Calculated properties

crystal; case; functional; remark; mean electrostatic potential at layer 2's atoms minus layer 1's (from the bottom) [mV]; mean electrostatic potential at layer 3's atoms minus layer 2's (from the bottom) [mV]; mean electrostatic potential at layer 4's atoms minus layer 3's (from the bottom) [mV]
4-layer stack of BN in Ab Ba Ac Ca stacking; stacking sequence read from the bottom up, capital letters denote anions; HSE06 on r²SCAN+rVV10 geometries; not checked against measurements; 24.0; 113.2; -18.9